Computed values

[optB88-vdW//rev-vdW-DF2] surface reaction MoO2Br2* + Al* ⟶ MoO2Br* + AlBr* on the Mo(110) slab (remark: this method puts whole depositions too far uphill): reaction energy (each species adsorbed separately) = 0.25 eV
[optB88-vdW//rev-vdW-DF2] Ni(CH3C(O)CHC(CH2)O)(acac) adsorbed on Ni/Si-terminated NiSi(111), acac: acetylacetonate (remark: the same calculation in rev-vdW-DF2 missed its lab check; close to its periodic image, so may depend on the cell's size): formation energy (against Ni(s), CH4(g), H2O(g) and H2(g)) = 7.00 eV